Simulation summary

At the r2SCAN+rVV10+SOC level, Bi1 In1 Na2 S4 (P2/m) shows an average volume per atom of 22.2 Å^3/atom. At the r²SCAN level, Ca2 Ga1 Ni2 (C2/m) shows an average volume per atom of 19.3 Å^3/atom. According to HSE06, Hf1 Ir2 Sc2 (P-3m1) (ε_[11-20] = +2.25%, uniaxial) has an average volume per atom of 19.8 Å^3/atom. According to PBEsol, MgCd2Te3 (P-3m1) has an average volume per atom of 26.7 Å^3/atom. According to SG4, Hf2 N2 S1 (I4/mmm) has an average volume per atom of 19.6 Å^3/atom. According to BEEF-vdW, ZrSiC2 (Pmn21) has an average volume per atom of 11.8 Å^3/atom. At the r2SCAN+D3(BJ) level, Al2 Mg1 O6 Sn1 (P-3m1) shows an average volume per atom of 11.0 Å^3/atom. At the HSE06 level, Be1 O2 Rb2 (Ibam) shows an average volume per atom of 17.6 Å^3/atom.